First-principles data

C15H10N2O (P-1) by r²SCAN+rVV10 -> nearest neighbours (C–H) 1.08 Å, nearest neighbours (C–N) 1.16 Å, nearest neighbours (C–O) 1.34 Å, nearest neighbours (C–C) 1.38 Å
orthorhombic BaCa5Zn6 (Cmmm, orthorhombic) by DFT (r2SCAN) -> nearest neighbours (Ca–Zn) 3.11 Å, nearest neighbours (Ba–Zn) 3.32 Å
orthorhombic SrCaCu3 (Cmcm, orthorhombic) by DFT (r2SCAN) -> nearest neighbours (Cu–Cu) 2.44 Å, nearest neighbours (Ca–Cu) 2.98 Å, nearest neighbours (Sr–Cu) 3.22 Å
orthorhombic Fe2CoAl2B2 (Cmmm, orthorhombic) by DFT (r2SCAN) -> nearest neighbours (B–B) 1.76 Å, nearest neighbours (Fe–B) 2.12 Å, nearest neighbours (Al–B) 2.31 Å, nearest neighbours (Co–Al) 2.46 Å
tetragonal CaAlSi (I41md, tetragonal) by DFT (r2SCAN) -> nearest neighbours (Al–Si) 2.43 Å, nearest neighbours (Ca–Al) 3.24 Å
tetragonal AgBiCu2F8 (I422, tetragonal) by r²SCAN+U -> nearest neighbours (Cu–F) 1.90 Å, nearest neighbours (Bi–F) 2.36 Å, nearest neighbours (Ag–F) 2.51 Å
rhombohedral Cs3Ce3PuSe8 (R-3m, rhombohedral) by r²SCAN+rVV10 -> nearest neighbours (Pu–Se) 2.93 Å, nearest neighbours (Ce–Se) 2.94 Å, nearest neighbours (Cs–Se) 3.61 Å
monoclinic Ca3Sm2UP6 (C2/m, monoclinic) by DFT (r2SCAN) -> nearest neighbours (U–P) 2.68 Å, nearest neighbours (Sm–P) 2.88 Å, nearest neighbours (Ca–P) 2.90 Å
MnCu6Ge2 (C2/m) by DFT (r2SCAN) -> nearest neighbours (Cu–Cu) 2.46 Å, nearest neighbours (Cu–Ge) 2.53 Å, nearest neighbours (Mn–Cu) 2.57 Å
orthorhombic Y5ScIr6 (Cmmm, orthorhombic) by DFT (r2SCAN) -> nearest neighbours (Sc–Ir) 2.87 Å, nearest neighbours (Y–Ir) 2.88 Å
orthorhombic RbTlBr4 (Pnna, orthorhombic) by r²SCAN+rVV10 -> nearest neighbours (Tl–Br) 2.59 Å, nearest neighbours (Rb–Br) 3.45 Å
orthorhombic TlRhUS3 (Cmcm, orthorhombic) by DFT (r2SCAN) -> nearest neighbours (Rh–S) 2.33 Å, nearest neighbours (U–S) 2.67 Å, nearest neighbours (Tl–S) 3.34 Å
BaPdCuGa2 (P4/nmm) by DFT (r2SCAN) -> nearest neighbours (Cu–Ga) 2.52 Å, nearest neighbours (Pd–Ga) 2.52 Å, nearest neighbours (Ba–Cu) 3.43 Å
tetragonal Ti2NiPtCu2Al2 (P-4m2, tetragonal) by DFT (r2SCAN) -> nearest neighbours (Ti–Cu) 2.56 Å, nearest neighbours (Ti–Ni) 2.56 Å, nearest neighbours (Cu–Al) 2.57 Å, nearest neighbours (Ni–Al) 2.57 Å, nearest neighbours (Pt–Al) 2.64 Å
rhombohedral Na2TlSbF6 (R3, rhombohedral) by DFT (r2SCAN) -> nearest neighbours (Sb–F) 2.05 Å, nearest neighbours (Na–F) 2.22 Å, nearest neighbours (Tl–F) 2.68 Å
Fe5Ni5Ir2 (C2/m) by DFT (r2SCAN) -> nearest neighbours (Fe–Fe) 2.47 Å, nearest neighbours (Fe–Ni) 2.47 Å, nearest neighbours (Ni–Ni) 2.50 Å, nearest neighbours (Fe–Ir) 2.54 Å
Sc4Au3Zn (R-3m) by DFT (r2SCAN) -> nearest neighbours (Sc–Au) 2.80 Å, nearest neighbours (Sc–Zn) 2.93 Å
monoclinic Ra2EuUO6 (P21/c, monoclinic) by DFT (r2SCAN) -> nearest neighbours (U–O) 2.13 Å, nearest neighbours (Eu–O) 2.36 Å, nearest neighbours (Ra–O) 2.81 Å
tetragonal SrLaMnWO6 (I-4, tetragonal) by r²SCAN+U -> nearest neighbours (W–O) 1.90 Å, nearest neighbours (Mn–O) 2.10 Å, nearest neighbours (La–O) 2.44 Å, nearest neighbours (Sr–O) 2.60 Å
trigonal MgCoMnF6 (P-31c, trigonal) by r²SCAN+U -> nearest neighbours (Mg–F) 1.98 Å, nearest neighbours (Co–F) 2.04 Å, nearest neighbours (Mn–F) 2.15 Å
orthorhombic ScNpO3 (Pnma, orthorhombic) by DFT (r2SCAN) -> nearest neighbours (Sc–O) 2.10 Å, nearest neighbours (Np–O) 2.32 Å
orthorhombic Cs4TlBi3 (Pmm2, orthorhombic) by r²SCAN+rVV10 -> nearest neighbours (Bi–Bi) 3.04 Å, nearest neighbours (Tl–Bi) 3.06 Å, nearest neighbours (Cs–Bi) 3.93 Å, nearest neighbours (Cs–Tl) 3.97 Å
rhombohedral Hf2Mn3Ir (R-3m, rhombohedral) by DFT (r2SCAN) -> nearest neighbours (Mn–Mn) 2.54 Å, nearest neighbours (Mn–Ir) 2.59 Å, nearest neighbours (Hf–Ir) 2.98 Å
monoclinic SrCdInCl5 (C2/c, monoclinic) by r²SCAN+rVV10 -> nearest neighbours (Cd–Cl) 2.47 Å, nearest neighbours (Sr–Cl) 2.80 Å, nearest neighbours (In–Cl) 2.87 Å